Calculated properties

Ba3LaTe5 (P63/mcm) / DFT-PBE / magnetic moment 0.00 μB per atom
CoGe(BO3)2 (R-3) / PBE+U (remark: the magnetic order is undecided) / magnetic moment 0.00 μB per atom
TmSbTe (P4/nmm) / DFT-PBE (remark: 4f moments left out) / magnetic moment 0.00 μB per atom
GdLuCu2Ge2 (P3m1) / DFT (r2SCAN) / magnetic moment 0.00 μB per atom
La2U2O9 (P-3m1) / DFT (r2SCAN) / magnetic moment 0.00 μB per atom
PuMnH8 (P4/nnc) / DFT (r2SCAN) / magnetic moment 0.00 μB per atom
MnPt2Zn (P4/mmm) / DFT (r2SCAN) / magnetic moment 0.00 μB per atom
Ba2TaMoO6 (Fm-3m) / r2SCANh / magnetic moment 0.00 μB per atom
Ba4Fe4O9 (P2/m) / r2SCAN+U / magnetic moment 0.00 μB per atom
NaAu2Al (P63/mmc) / DFT (r2SCAN) / magnetic moment 0.00 μB per atom
VOBr (R-3) / DFT-PBE / magnetic moment 0.67 μB per atom
EuRu4B4 (P42/nmc) / DFT-PBE / magnetic moment 0.00 μB per atom